First-principles data

Compound & Symmetry & Case & Functional & Remark & Result \\
\hline
Li3PO4 & Pnma & +3% biaxial strain in the (010) plane, other dimensions held & r2SCAN meta-GGA & - & energy relative to the unstrained structure 8.699 meV/atom; average in-plane stress (tensile positive) 4.492 GPa \\
Ta-W-Ir compound TaWIr6 & P-6m2, no. 187 & -1% biaxial strain parallel to (0001) & SevenNet-0 (machine-learned potential) & - & energy relative to the unstrained structure 3.887 meV/atom; average in-plane stress (tensile positive) -4.212 GPa \\
rhodium bismuth selenide RhBiSe & P2_13, no. 198 & +2% biaxial strain parallel to (111) & SevenNet-l3i5 (machine-learned potential) & - & energy relative to the unstrained structure 6.716 meV/atom; average in-plane stress (tensile positive) 2.421 GPa \\
Ga2Al5P7 & R3m & -2% uniaxial strain along [11-20] & SevenNet-l3i5+D3(BJ) (machine-learned potential) & - & energy relative to the unstrained structure 2.862 meV/atom; tension-positive uniaxial stress -2.265 GPa \\
ruthenium niobium carbide Ru2Nb2C3 & C2/m, no. 12 & +2% biaxial strain in (010), no Poisson relaxation & PET-OMat-S (machine-learned potential) & - & energy relative to the unstrained structure 11.28 meV/atom; average in-plane stress (tensile positive) 7.131 GPa \\
In3AlNAs3 & P3m1, no. 156 & +1.2% biaxial strain parallel to (0001) & TM & - & energy relative to the unstrained structure 2.435 meV/atom; average in-plane stress (tensile positive) 1.460 GPa \\
Sn6GeSi5 & P3m1, no. 156 & +1.5% biaxial strain parallel to (11-20) & DFT (PBEsol) & - & energy relative to the unstrained structure 3.405 meV/atom; average in-plane stress (tensile positive) 1.658 GPa \\
MAX-phase Ti2AlN & - & +0.75% biaxial strain parallel to (11-20) & MACE-MPA-0 (machine-learned potential) & - & energy relative to the unstrained structure 1.690 meV/atom; average in-plane stress (tensile positive) 2.692 GPa \\
Mg-Sc-Li compound Mg2Sc2Li & I4/mmm, no. 139 & +2% biaxial strain parallel to (100) & r2SCAN meta-GGA & - & energy relative to the unstrained structure 3.340 meV/atom; average in-plane stress (tensile positive) 1.353 GPa \\
Ni-In-Sn compound Ni3In4Sn & P4mm, no. 99 & +0.75% strain applied along the [110] axis & SevenNet-0 (machine-learned potential) & - & energy relative to the unstrained structure 0.154 meV/atom; tension-positive uniaxial stress 0.350 GPa \\
cesium calcium manganese telluride Cs2CaMn2Te4 & C2/m, no. 12 & +1.6% biaxial strain parallel to (010) & PET-OMat-S (machine-learned potential) & - & energy relative to the unstrained structure 2.125 meV/atom; average in-plane stress (tensile positive) 0.537 GPa \\
Ag-Co compound AgCo4 & I4/m, no. 87 & +3% biaxial strain in (001), no Poisson relaxation & PET-OMat-S (machine-learned potential) & - & energy relative to the unstrained structure 21.10 meV/atom; average in-plane stress (tensile positive) 8.435 GPa \\
C16H24Cl2N2O4 & P-1, no. 2 & -2% biaxial strain parallel to (001) & r²SCAN+D3(BJ) & - & energy relative to the unstrained structure 0.704 meV/atom; average in-plane stress (tensile positive) -0.662 GPa \\
antifluorite K2ReCl6 & - & ε = +3% along [001], all other strain components zero & MACE-MPA-0 (machine-learned potential) & not the ground state & energy relative to the unstrained structure 1.416 meV/atom; tension-positive uniaxial stress 0.514 GPa \\
C6Cl4S4 & P2_1/c, no. 14 & -1.2% strain applied along the [001] axis & rVV10 & - & energy relative to the unstrained structure 0.003 meV/atom; tension-positive uniaxial stress -0.004 GPa \\
Rb2CuNiCl6 & P-3m1 & +1% biaxial strain in the (0001) plane & DFT (PBEsol) & doubtful & energy relative to the unstrained structure 0.527 meV/atom; average in-plane stress (tensile positive) 0.420 GPa \\
ordered Hf2Sc0.5Ga0.5N & P-6m2, no. 187 & ε = +2% along [1-100], all other strain components zero & PET-MAD-S 1.6 (machine-learned potential) & - & energy relative to the unstrained structure 5.301 meV/atom; tension-positive uniaxial stress 5.043 GPa \\
Y-Ni-Ag compound Y3Ni2Ag3 & P-62m, no. 189 & +2% biaxial strain parallel to (0001) & PET-OMAD-S (machine-learned potential) & - & energy relative to the unstrained structure 4.896 meV/atom; average in-plane stress (tensile positive) 2.003 GPa \\
vanadium chromium germanide V3Cr3Ge2 & Pmm2, no. 25 & +4.5% [010]/[001] shear strain & PET-OMat-S (machine-learned potential) & - & energy relative to the unstrained structure 8.614 meV/atom; τ 4.794 GPa \\
Ni-Cu compound Ni4Cu3 & I4/mmm, no. 139 & -1.5% biaxial strain parallel to (001) & EAM (force field) & - & energy relative to the unstrained structure 2.850 meV/atom; average in-plane stress (tensile positive) -2.796 GPa \\
Ir-Ag-Cu compound Ir3AgCu4 & Cm, no. 8 & -0.5% biaxial strain parallel to (001) & PET-OMAD-S (machine-learned potential) & - & energy relative to the unstrained structure 0.695 meV/atom; average in-plane stress (tensile positive) -1.780 GPa \\
Ti-Ga compound Ti2Ga & Cmcm, no. 63 & +3% [001]/[100] shear strain & DFT (PBEsol) & - & energy relative to the unstrained structure 3.760 meV/atom; τ 2.475 GPa \\
Pt6Cu8SnPb & P-1 & -1.5% biaxial strain in the (001) plane & PET-OMat-S (machine-learned potential) & - & energy relative to the unstrained structure 4.363 meV/atom; average in-plane stress (tensile positive) -3.181 GPa \\
IrAg2CuAl4 & P3m1 & +1% biaxial strain in the (0001) plane & PET-OMat-S (machine-learned potential) & - & energy relative to the unstrained structure 2.236 meV/atom; average in-plane stress (tensile positive) 2.195 GPa \\